DFT results

formula & space group & theory & cell volume per atom [Å³ per atom] \\
\hline
ScNiGa₅ & P4/mmm & r²SCAN+rVV10 & 15.8 \\
Mn₂AuHg & Fm-3m & DFT-r2SCAN & 17.3 \\
KAlS₂ & I4/mcm & DFT-r2SCAN & 23.1 \\
Mo₂ReAlSi₅ & Fmm2 & DFT-r2SCAN & 13.4 \\